DFT results

With GGA-PBEsol, we obtain for Ga2SrZn in No. 63 an average DOS within approximately ±0.2 eV of the Fermi level of 0.366 states/eV per atom, a modulus of rigidity (Hill average) of 27.18 GPa, an aggregate Young's modulus Y (VRH) of 69.36 GPa, a ν_VRH of 0.276, a polycrystalline longitudinal sound velocity of 3.856 km s⁻¹ and an isotropic aggregate V_S of 2.146 km s⁻¹.
Calculations on Cs2I6K3Na in No. 8 with HSE yield a calculated energy gap of 4.71 eV.
With r²SCAN, we obtain for BiSbSc2 in No. 166 a lattice constant a of 4.202 Å and a cell length c of 20.62 Å.
Calculations on a sheet of S3SeSnZr in No. 31 (layer number N = 1) with r2SCAN+D3(BJ) yield an E_form of -1.05 eV per atom.
With rev-vdW-DF2, we obtain for BaPdP in P-6m2 (remark: doubtful) an average DOS within approximately ±0.4 eV of the Fermi level of 0.667 states/eV per atom.
With HSE12s, we obtain for a (010) film of AlCe2Ru2 (ca. 10 Å thick) a WF of 2.58 eV.
With HISS, we obtain for CGe2Si4Sn in No. 8 a calculated energy gap of 0.00 eV.
With HSE, we obtain for V_Li (q = 0) in AcLi2NaP2 in No. 164 (54 atoms/cell) a calculated largest spacing between adjacent energy levels near the Fermi level of 1.525 eV and a calculated E_LUMO − E_HOMO of 0.000 eV.
With HSE, we obtain for Zr_Nb in As2Nb in No. 12 (1 out of 16) (remark: doubtful: it includes the strain energy of another functional's geometry) a substitution energy of -0.25 eV.
Calculations on CuMoO4 in Cmcm with AK13 yield a highest spin magnetic moment among all atomic sites of 0.674 μB.
With GGA-PBEsol, we obtain for Bi substituting for Ge in Cu7Ge in Fm-3m (1 in 4) (remark: doubtful) a substitution energy of 1.70 eV.
With r²SCAN, we obtain for MnFe3Co2SnSi in P-4m2 a calculated energy gap of 0.00 eV.
With HSE, we obtain for Nb_Ti in Al2C4Ta5Ti in No. 156 (1 out of 4) an average DOS within approximately ±0.4 eV of the Fermi level of 0.208 states/eV per atom.
Calculations on the (11-20) face of Ba2Rh2Zn in No. 166 (8.9 Å slab) with GGA-PBEsol yield a WF of 2.72 eV.
With GGA-PBEsol, we obtain for Er substituting for Y in YSnF7 in P21 (1 in 4) a lattice constant a of 5.942 Å, a lattice constant b of 5.736 Å, a cell length c of 8.145 Å, an average nearest-neighbor distance at the 8-coordinate dopant site of 2.258 Å and a change in average atomic volume of -0.128 %.
With HSE, we obtain for Se substituting for Sn in Sn6SiO8 in F-43m (16.7% Se) (remark: doubtful: the cell's symmetry or starting geometry may have kept it from a lower structure) a calculated largest spacing between adjacent energy levels near the Fermi level of 1.630 eV and a calculated E_LUMO − E_HOMO of 1.630 eV.
Calculations on the (110) face of Fe2La2NP2 in No. 12 (6.9 Å slab) with r²SCAN yield a ⟨d_NN⟩ of 2.088 Å, a separation of the film's two opposite outermost atomic planes of 6.071 Å and a shortest interatomic distance of 1.724 Å.
Calculations on V_Ag (q = 0) (site 2 of 2) in AgH2O5S in No. 2 (36 atoms/cell) with r²SCAN yield a net spin magnetization integrated over the cell of 1 μB and a highest spin magnetic moment among all atomic sites of 0.459 μB.
With GGA-PBEsol, we obtain for VPd2Cu in P4/mmm (remark: doubtful) a mean Fermi velocity ⟨v_F⟩ of 3.398 10⁵ m/s.
Calculations on the (100) face of CuNb2O6 in No. 2 (14.6 Å slab) with r2SCAN+D3(BJ) (remark: not the ground state) yield a valence band maximum below the vacuum level of 6.33 eV.
Calculations on Te_S in CdHg2SSe2 in No. 8 (1 out of 6) with GGA-PBEsol yield a calculated E_LUMO − E_HOMO of 0.000 eV.
With AM05, we obtain for Cu_Pd in Na2NiO4Pd in No. 10 (25% Cu doping) an average DOS within approximately ±0.4 eV of the Fermi level of 0.370 states/eV per atom, an electron spin polarization in an energy window around E_F of 23.16 %, a net spin magnetization integrated over the cell of 8.061 μB and a highest spin magnetic moment among all atomic sites of 1.237 μB.
Calculations on the (101) face of Ir3MgNb2 in No. 123 (11.3 Å slab) with DFT-LDA yield a WF of 4.05 eV.
Calculations on W_Hf in HfO2 in No. 137 (12.5% W doping) with r2SCAN+rVV10 yield a net spin magnetization integrated over the cell of 2 μB and a highest spin magnetic moment among all atomic sites of 1.095 μB.
With r²SCAN, we obtain for the (001) face of AuNbPt in No. 63 (11.6 Å slab) a WF of 4.86 eV.
Calculations on N_i (q = 0) in BaCo2Ga9 in No. 191 (24 atoms/cell) with r²SCAN yield an average DOS within approximately ±0.4 eV of the Fermi level of 0.250 states/eV per atom.
Calculations on perovskite-type BLaRh3 with DFT-LDA yield an average DOS within approximately ±0.4 eV of the Fermi level of 0.573 states/eV per atom.
Calculations on V_Pd (q = 0) (site 2 of 2) in Pd3PtSe8 in No. 12 (36-atom supercell, referenced to the pure elements) with HSE (remark: doubtful: it includes the strain energy of another functional's geometry) yield a formation energy E_f of 2.05 eV.
With LAK, we obtain for V_Ca (q = 0) (site 2 of 3) in As4Ca5P4 in No. 12 (26 atoms/cell) a net spin magnetization integrated over the cell of 2 μB and a highest spin magnetic moment among all atomic sites of 0.265 μB.
With TM, we obtain for Cr_Mg in bridgmanite (MgO3Si) in No. 62 (1 out of 8) a net spin magnetization integrated over the cell of 4 μB and a highest spin magnetic moment among all atomic sites of 3.638 μB.
With GGA-PBEsol, we obtain for the (001) face of CrLaS3 in No. 62 (13.0 Å slab) a CBM depth below vacuum of 4.45 eV.
With vdW-DF-cx, we obtain for Ru_V in Ba3O8V2 in No. 166 (1 out of 8) a net spin magnetization integrated over the cell of 1 μB and a highest spin magnetic moment among all atomic sites of 0.558 μB.